## MgZn7Se8 (F-43m), Re on Zn's site, an ordered alloy, on the 4b site with 4 Se neighbours at a mean 2.47 Å
DFT-r2SCAN results
nearest-neighbor Re-Se distance (charge state +3): 2.35 Å
Δr(Re) from the lattice site, q = +3: 0.03 Å
nearest-neighbor Re-Se distance (charge state +2): 2.41 Å
Δr(Re) from the lattice site, q = +2: 0.03 Å
nearest-neighbor Re-Se distance (charge state +1): 2.43 Å
Δr(Re) from the lattice site, q = +1: 0.02 Å